Q: What does DFT (PBEsol) give for Ga_Al (10-fold site) in PtCuAl4 [R-3m] (on 1 of 16 sublattice sites)?
A: The cell parameter a is 4.111 Å, the cell parameter along the c axis is 20.15 Å, the average of the 10 shortest interatomic distances from the doping site is 2.740 Å and the relative variation of the volume per atom is -0.024 %.

Q: What does DFT (PBEsol) give for F_O in antiperovskite K3AuO (on 1 of 7 sublattice sites)?
A: The cell parameter a is 5.203 Å, the average of the 6 shortest interatomic distances from the doping site is 2.677 Å and the relative variation of the volume per atom is -0.110 %.

Task: estimate the DFT (PBEsol) result for CaHg [Cmmm] (ε_biaxial = +1%, strain plane (110)).
Answer: cell parameter a 5.227 Å, lattice parameter b 5.312 Å and cell parameter along the c axis 3.756 Å

Q: What does DFT (PBE) give for a two-dimensional crystal of InAlTe2?
A: The cell parameter a is 4.236 Å, the average nearest-neighbor distance is 2.737 Å, the thickness t measured between outermost atomic centres is 5.367 Å and the average bond length from In to its 4 closest atoms is 2.807 Å.

Task: estimate the DFT (PBE) result for Heusler Ni2MnSb.
Answer: cell parameter a 6.065 Å
In experiments on Ni2MnSb (Fm-3m), a = 6.001 Å (L2_1).

Task: estimate the r2SCAN meta-GGA result for Li_Pd (site 3 of 3) in Pd4Ni2Ge3 [Amm2] (6.25% Li-doped).
Answer: cell parameter a 3.495 Å, lattice parameter b 11.00 Å, cell parameter along the c axis 6.505 Å, average of the 4 shortest interatomic distances from the doping site 2.538 Å and relative variation of the volume per atom -0.644 %

Task: estimate the DFT (PBE) result for Pd_Ag in AgAl [P-6m2] (5.56% Pd-doped).
Answer: cell parameter a 2.954 Å, cell parameter along the c axis 4.434 Å, average of the 12 shortest interatomic distances from the doping site 2.842 Å and relative variation of the volume per atom -0.873 %

Task: estimate the rev-vdW-DF2 result for Ca_Sc in Sc2Ge2Te5 [P-3m1] (on 1 of 8 sublattice sites).
Answer: cell parameter a 4.181 Å, cell parameter along the c axis 17.11 Å, average of the 6 shortest interatomic distances from the doping site 3.092 Å and relative variation of the volume per atom 0.853 %